DFT results

compound; theory; remark; binding energy of the free neutral atom to the sheet (positive if bound) [eV]
isolated S adatom on an unsupported 1T-PtSe2 monolayer; rev-vdW-DF2; "depends on the cell's size; not checked against measurements"; 2.72